[G₀W₀@HSE06] rhombohedral bismuth triiodide, lattice parameters and atomic positions from r2SCAN+rVV10: calculated energy gap = 3.66 eV [experiment: band gap = 1.67 eV]
[rev-vdW-DF2] Nb (niobium) [Im-3m, cubic]: B0 = 177 GPa [experiment: bulk modulus = 169 GPa (298 K, isothermal, ultrasonic)]